Simulation summary

PBEsol ΔSCF run on AlSr2H4I3 [P21, no. 4] finished: Stokes shift of Ce³⁺ = 0.45 eV, depth of Ce³⁺'s 5d level below the conduction band = 1.70 eV
r²SCAN run on Cs2Ge2O3 [I213, no. 199] finished: volume = 22.8 Å³/atom
r²SCAN run on PdLaP [P63/mmc, no. 194] finished: formation energy = -1.44 eV/atom
r²SCAN run on Cu4YBa(010) surface [Pmma, no. 51] finished: surface energy = 0.79 J/m2
r2SCAN energies of spin-polarised determinants run on diamond NV⁻ (side Si + back Si, strain ε = (−0.7, +2, +0.5)%) finished: zero-spin state above the triplet = -0.053 eV
HSE06 run on YAgTe2 [P3m1] finished: calculated least direct gap = 2.41 eV
r2SCAN+rVV10 run on CdBeSi2Se6 [C222] finished: formation energy = -0.61 eV/atom
r2SCAN+rVV10 run on AuLaC [C2/m, no. 12] finished: net magnetic moment = 0.00 μB/atom